Computed values

AlB2-type zirconium boride in P6/mmm, Na(Zr), 25% Na-doped / LDA (VWN) / density of states within about 0.4 eV of the Fermi level 0.247 states/eV per atom
orthorhombic MoVS₃Se in Pmm2 / r²SCAN / density of states within about 0.4 eV of the Fermi level 0.499 states/eV per atom
LaIrPdAs2 in P4/nmm, Sn substituting for As (5-fold site), 1 in 16 / r²SCAN+rVV10+SOC (remark: doubtful: the differences between the cells may be largely numerical noise or rounding) / density of states within about 0.4 eV of the Fermi level 0.430 states/eV per atom
monoclinic Sr₂ZnIn₂ in C2/m, Li(Zn), site fraction 1/6 / HSE / density of states within about 0.4 eV of the Fermi level 0.571 states/eV per atom
InSb₂Te₄, neutral Te(In) in a sheet, 28 atoms/cell / HSE / density of states within about 0.4 eV of the Fermi level 0.275 states/eV per atom
GaBPSb in Cm, S substituting for Sb (site 3 of 3), 1 in 6 / r²SCAN / density of states within about 0.4 eV of the Fermi level 0.143 states/eV per atom
hexagonal AgCuGa in P6̄m2, neutral Bᵢ, 36 atoms/cell / r²SCAN+D3(BJ) / density of states within about 0.4 eV of the Fermi level 0.266 states/eV per atom
triclinic Cu₁₀Sn₅Te₁₄I in P1 / HSE (remark: doubtful: the average over energy may be far from the value at the Fermi level itself, and can even change the other way) / density of states within about 0.4 eV of the Fermi level 0.151 states/eV per atom
orthorhombic CsCoS₂ in Immm, Sb(S) (site 1 of 2), site fraction 1/16 / r²SCAN / density of states within about 0.4 eV of the Fermi level 0.366 states/eV per atom / spin polarisation near the Fermi level 17.40 % / net spin moment of the cell 27.97 μB / largest spin moment on one atom 2.537 μB
purple plague (AuAl₂) in Fm3̄m, Nb(Au), site fraction 1/8 / optB88-vdW / density of states within about 0.4 eV of the Fermi level 0.307 states/eV per atom
La6CoTe2 in P31m / MS-B86bl / density of states within about 0.4 eV of the Fermi level 1.063 states/eV per atom
Y2Cu4GaAl3 in P-4m2, Ge substituting for Ga, 1 in 4 / HSE / density of states within about 0.4 eV of the Fermi level 0.387 states/eV per atom
BaAg2Sb2 in Cmme, Sr substituting for Ba, 1 in 6 / GGA-PBEsol / density of states within about 0.4 eV of the Fermi level 0.297 states/eV per atom
YbNi4Cd in F-43m / r²SCAN / density of states within about 0.4 eV of the Fermi level 2.030 states/eV per atom / largest spin moment on one atom 0.359 μB
Ti4CSb2P in P-3m1, As substituting for Sb, 1 in 8 / MGGAC / density of states within about 0.4 eV of the Fermi level 0.573 states/eV per atom
CoPt3Ni2Al6 in C2/m, Cd substituting for Al (next to 2 Co, 2 Ni and 4 Pt), 1 in 12 / HSE (remark: not the ground state) / density of states within about 0.4 eV of the Fermi level 0.224 states/eV per atom / spin polarisation near the Fermi level 3.85 % / net spin moment of the cell 3.978 μB / largest spin moment on one atom 1.758 μB
rhombohedral FrPtF₆ in R3̄m / r²SCAN / density of states within about 0.4 eV of the Fermi level 0.972 states/eV per atom
NbAu2 in P6/mmm, Ti substituting for Au, 1 in 18 / vdW-DF-C09 / density of states within about 0.4 eV of the Fermi level 0.609 states/eV per atom / largest spin moment on one atom 0.000 μB
monoclinic TaMo₃Ir₈Co₄ in Cm / HSE / density of states within about 0.4 eV of the Fermi level 0.531 states/eV per atom / energy of mixing from TaIr2Co and MoIr2Co in the Ama2 structure -2.779 meV/atom
hexagonal MgLaSn in P6₃/mmc, neutral Vac(Mg), 36 atoms/cell / HSE / density of states within about 0.4 eV of the Fermi level 0.423 states/eV per atom
tetragonal BaCuBiAs in P4/nmm / r²SCAN / density of states within about 0.4 eV of the Fermi level 0.517 states/eV per atom
orthorhombic Fe₃Co in Cmmm, neutral Vac(Co), 32 atoms/cell / DFT-LDA / density of states within about 0.4 eV of the Fermi level 0.696 states/eV per atom / spin polarisation near the Fermi level -27.36 % / net spin moment of the cell 74.62 μB / largest spin moment on one atom 2.759 μB
Ca2Pd in P31m, Zn substituting for Pd (site 2 of 2), 1 in 9 / r²SCAN+rVV10 / density of states within about 0.4 eV of the Fermi level 0.500 states/eV per atom
monoclinic Sn₂Si₆C₇Ge in Cm, neutral Vac(Si) (site 3 of 6), 32 atoms/cell / GGA-PBEsol (remark: doubtful: the cell, or its vacuum, may be too small for this result) / density of states within about 0.4 eV of the Fermi level 0.196 states/eV per atom
WPt6Ni in P4/mmm, Au substituting for Pt (next to 8 Pt and 4 W), 1 in 24 / SCAN+rVV10 / density of states within about 0.4 eV of the Fermi level 0.695 states/eV per atom / spin polarisation near the Fermi level -23.57 % / net spin moment of the cell 5.41 μB / largest spin moment on one atom 1.069 μB
trigonal niobium subcarbide in P3̄m1, Al(Nb), site fraction 1/18 / HSE / density of states within about 0.4 eV of the Fermi level 0.289 states/eV per atom
monoclinic PtSeTe in C2/m, In(Pt) (next to 6 Se), 25% In-doped / r²SCAN+D3(BJ) / density of states within about 0.4 eV of the Fermi level 0.285 states/eV per atom
Y3NiIn2Ga3 in P31m, Cd substituting for Ga, 1 in 9 / r²SCAN+SOC / density of states within about 0.4 eV of the Fermi level 0.357 states/eV per atom
tetragonal YSc₂Zn in P4mm / HSEsol / density of states within about 0.4 eV of the Fermi level 0.991 states/eV per atom
ε-FeSi-type nickel monosilicide, Pb(Ni), 25% Pb-doped / HSEsol / density of states within about 0.4 eV of the Fermi level 0.383 states/eV per atom
orthorhombic MgPtPdAg in Pmmm, neutral Mg(Pt), 32 atoms/cell / r²SCAN / density of states within about 0.4 eV of the Fermi level 0.298 states/eV per atom
monoclinic Sc₆GeTe₂S₃ in C2 / HSE / density of states within about 0.4 eV of the Fermi level 0.372 states/eV per atom / energy of mixing from Sc6GeS5 and Sc6GeTe5 in the C2/m structure 70.25 meV/atom